Computed values

compound & symmetry & case & functional & result \\
\hline
K2NiF4-type dibarium stannate & - & +3% shear strain between [001] and [100] & MS1 & energy relative to the unstrained structure 2.211 meV per atom; shear stress τ 1.397 GPa \\
Al$_2$GaN$_3$ & P$\bar{3}$m1, no. 164 & +1.2% shear strain between [0001] and [1-100] & PET-OMAD-S (machine-learned potential) & energy relative to the unstrained structure 0.559 meV per atom; shear stress τ 1.757 GPa \\
bct Si & I4/mmm & +1.5% uniaxial strain along [001], other dimensions held & LDA & energy relative to the unstrained structure 2.731 meV per atom; uniaxial stress σ (positive in tension) 2.768 GPa \\
orthorhombic lanthanum orthotantalate & - & +3% biaxial strain in the (100) plane & SG4 & energy relative to the unstrained structure 14.28 meV per atom; average of the two in-plane principal stresses (tension taken as positive) 5.640 GPa \\